Computed values

InAs$_{1-x}$P$_{x}$ (x = 0.3125)/InAs$_{1-x}$P$_{x}$ (x = 0.5) interface grown on InAs$_{0.5}$P$_{0.5}$(001); HSE06 + spin-orbit coupling; conduction band offset ΔE$_{c}$ (positive if lower in InAs$_{0.6875}$P$_{0.3125}$) 0.0863 eV; valence band offset ΔE$_{v}$ (positive if lower in InAs$_{0.5}$P$_{0.5}$) 0.116 eV; calculated band gap of InAs$_{0.6875}$P$_{0.3125}$ 0.611 eV; calculated band gap of InAs$_{0.5}$P$_{0.5}$ 0.814 eV